crystal & case & functional & remark & result \\
\hline
Si(110):H with one Si–H bond per top-layer atom & butanethiol adsorbed, 1.25 nm² cell & transition-state theory on HSE06-D3(BJ)//r2SCAN+rVV10 & not checked against measurements & log10(k$_{des}$/s⁻¹) for molecular desorption at 150 °C 12.1; log10(k$_{des}$/s⁻¹) for molecular desorption at 250 °C 13.0 \\
bare W(110) & HfCl4 adsorbed on a full inhibitor layer of butylamine (bound by BuNH2 → C4H10N* + ½ H2; 6.1 per nm²), less one molecule per cell,, 1.48 nm² cell & transition-state theory on optB88-vdW//r2SCAN+rVV10 & not checked against measurements; with estimated vibrations & log10(k$_{des}$/s⁻¹) for molecular desorption at 150 °C 11.2; log10(k$_{des}$/s⁻¹) for molecular desorption at 250 °C 12.2; log10(k$_{des}$/s⁻¹) for molecular desorption at 350 °C 12.9 \\
amorphous Si$_{3}$N$_{4}$ film surface with NH$_{2}$ and NH site densities of 4.3 and 4.3 nm⁻², respectively & tricarbonyl(trimethylenemethane)ruthenium adsorbed on a full inhibitor layer of benzoic acid (bound by PhCOOH + NH2* → C7H5O2* + NH3; 4.3 per nm²), 1.16 nm² cell & transition-state theory on ωB97M-V//r2SCAN+rVV10 & not checked against measurements; one patch of a glass that a learned potential made; the slab has a lower form; with estimated vibrations & log10(k$_{des}$/s⁻¹) for molecular desorption at 150 °C 12.1 \\
bare Ru(0001) & (cyclopentadienyl)tris(dimethylamido)hafnium adsorbed on a full inhibitor layer of hexanethiol (bound by HexSH → C6H13S* + ½ H2; 5.7 per nm²), less one molecule per cell,, 1.57 nm² cell & transition-state theory on optB88-vdW//r2SCAN+rVV10 & not checked against measurements; with estimated vibrations & log10(k$_{des}$/s⁻¹) for molecular desorption at 150 °C 8.6; log10(k$_{des}$/s⁻¹) for molecular desorption at 250 °C 10.7; log10(k$_{des}$/s⁻¹) for molecular desorption at 350 °C 12.0 \\
amorphous MoO$_{3}$ surface bearing 4.1 OH groups per square nanometer, a model of the native oxide on Mo metal & MoO2Cl2 adsorbed on a full inhibitor layer of butylphosphonic acid (bound by BuPO3H2 + OH* → PC4H10O3* + H2O; 3.4 per nm²), less one molecule per cell,, 1.46 nm² cell & transition-state theory on HSE06-D3(BJ)//r2SCAN+rVV10 & not checked against measurements; one patch of a glass that a learned potential made; the reference layer relaxed to a lower form; with estimated vibrations & log10(k$_{des}$/s⁻¹) for molecular desorption at 250 °C 10.5; log10(k$_{des}$/s⁻¹) for molecular desorption at 400 °C 12.2 \\
amorphous SiO2 with 4.1 OH per nm² & tetrakis(dimethylamido)hafnium adsorbed on a full inhibitor layer of dichlorodimethylsilane (bound by SiMe2Cl2 + H* → SiC2H6Cl* + HCl; 2.8 per nm²), less one molecule per cell,, 1.45 nm² cell & transition-state theory on rev-vdW-DF2//r2SCAN+rVV10 & not checked against measurements; one patch of a glass that a learned potential made; the slab has a lower form; with estimated vibrations & log10(k$_{des}$/s⁻¹) for molecular desorption at 150 °C 12.0 \\
amorphous Al$_{2}$O$_{3}$ with 7.2 OH/nm² & Mo(CO)6 adsorbed on a full inhibitor layer of pivalic acid (bound by tBuCOOH + OH* → C5H9O2* + H2O; 3.6 per nm²), less one molecule per cell,, 1.11 nm² cell & transition-state theory on rev-vdW-DF2//r2SCAN+rVV10 & not checked against measurements; one patch of a glass that a learned potential made; the slab has a lower form; with estimated vibrations & log10(k$_{des}$/s⁻¹) for molecular desorption at 150 °C 12.5 \\
clean (110) surface of molybdenum & tricarbonyl(cycloheptatriene)molybdenum adsorbed on a full inhibitor layer of butanethiol (bound by BuSH → C4H9S* + ½ H2; 5.9 per nm²), 1.54 nm² cell & transition-state theory on optB88-vdW//r2SCAN+rVV10 & not checked against measurements; with estimated vibrations & log10(k$_{des}$/s⁻¹) for molecular desorption at 150 °C 12.0 \\
clean TiN(100) surface & tetrakis(dimethylamido)zirconium adsorbed on a full inhibitor layer of butanethiol (bound by BuSH → C4H9S* + ½ H2; 5.6 per nm²), 1.78 nm² cell & transition-state theory on optB88-vdW//r2SCAN+rVV10 & not checked against measurements; the reference layer relaxed to a lower form; with estimated vibrations & log10(k$_{des}$/s⁻¹) for molecular desorption at 150 °C 11.4; log10(k$_{des}$/s⁻¹) for molecular desorption at 250 °C 12.9 \\
Cu2O(100) with 5.6 bridging OH per nm² (a model of copper's native oxide) & bis(ethylcyclopentadienyl)ruthenium adsorbed on a full inhibitor layer of butylphosphonic acid (bound by BuPO3H2 + OH* → PC4H10O3* + H2O; 5.6 per nm²), less one molecule per cell,, 1.43 nm² cell & transition-state theory on rev-vdW-DF2//r2SCAN+rVV10 & not checked against measurements; the reference layer relaxed to a lower form; with estimated vibrations & log10(k$_{des}$/s⁻¹) for molecular desorption at 150 °C 12.0 \\
disordered RuO2 layer on Ru(0001), with 3.8 OH per nm² (a model of ruthenium's native oxide) & tricarbonyl(trimethylenemethane)ruthenium adsorbed on a full inhibitor layer of aniline (bound by aniline + OH* → C6H6N* + H2O; 3.8 per nm²), 1.57 nm² cell & transition-state theory on r2SCAN+rVV10 & not checked against measurements; one patch of a glass that a learned potential made; with estimated vibrations & log10(k$_{des}$/s⁻¹) for molecular desorption at 150 °C 12.5 \\
clean (111) surface of copper & HfCl4 adsorbed on a full inhibitor layer of benzenethiol (bound by PhSH → C6H5S* + ½ H2; 5.4 per nm²), less one molecule per cell,, 1.48 nm² cell & transition-state theory on optB88-vdW//r2SCAN+rVV10 & not checked against measurements; with estimated vibrations & log10(k$_{des}$/s⁻¹) for molecular desorption at 150 °C 12.4 \\
bare Pt(111) & tricarbonyl(trimethylenemethane)ruthenium adsorbed on a full inhibitor layer of (dimethylamino)trimethylsilane (bound by SiMe3(NMe2) → SiC5H14N* + ½ H2; 1.8 per nm²), 1.67 nm² cell & transition-state theory on r2SCAN+rVV10 & not checked against measurements; it binds more strongly between the inhibitors; rates may be too high at low temperature; with estimated vibrations & log10(k$_{des}$/s⁻¹) for molecular desorption at 150 °C 12.4 \\
amorphous HfO2 with 6.7 OH per nm² & tetrakis(dimethylamido)hafnium adsorbed on a full inhibitor layer of methoxytrimethylsilane (bound by SiMe3(OMe) + H* → SiC3H9* + CH4O; 2.5 per nm²), 1.19 nm² cell & transition-state theory on rev-vdW-DF2//r2SCAN+rVV10 & not checked against measurements; one patch of a glass that a learned potential made; with estimated vibrations & log10(k$_{des}$/s⁻¹) for molecular desorption at 150 °C 12.1 \\
hydroxylated monoclinic ZrO$_{2}$(-111) with 4.5 bridging OH nm⁻² & MoO2Cl2 adsorbed on a full inhibitor layer of butylphosphonic acid (bound by BuPO3H2 + OH* → PC4H10O3* + H2O; 4.5 per nm²), 1.33 nm² cell & transition-state theory on r2SCAN+rVV10 & not checked against measurements; the reference layer relaxed to a lower form; with estimated vibrations & log10(k$_{des}$/s⁻¹) for molecular desorption at 250 °C 12.8 \\
amorphous TiO2 with 4.1 OH per nm², carrying the product of O-H* + MoF6 → O-MoF5* + HF (with that O pulled off the surface in the product's settled form) & H2 adsorbed, 1.46 nm² cell & transition-state theory on rev-vdW-DF2//r2SCAN+rVV10 & not checked against measurements; one patch of a glass that a learned potential made; the precursor's own reaction is doubtful; the reference surface relaxed to a lower form & log10(k$_{des}$/s⁻¹) for molecular desorption at 150 °C 12.3; log10(k$_{des}$/s⁻¹) for molecular desorption at 250 °C 12.2; log10(k$_{des}$/s⁻¹) for molecular desorption at 350 °C 12.0; log10(k$_{des}$/s⁻¹) for molecular desorption at 450 °C 11.9 \\